formula; space group; system; theory; remark; Seebeck coefficient (1e+18 cm⁻³ doping, 300 K) [μV K⁻¹]; Seebeck coefficient (1e+19 cm⁻³ doping, 300 K) [μV K⁻¹]; Seebeck coefficient (1e+20 cm⁻³ doping, 300 K) [μV K⁻¹]; Seebeck coefficient (1e+21 cm⁻³ doping, 300 K) [μV K⁻¹]
La6UO12; R-3; holes; r2SCAN+SOC; The holes are so heavy that they may hop rather than move in bands, which the calculation assumes; 806; 608; 409; 209